Simulation summary

Formula; Space group; Case; Theory; Defect formation energy [eV]
YbPd; Pm-3m; neutral Pd on the Yb site, Pd-rich environment, 32 atoms per supercell; r2SCAN meta-GGA; -0.49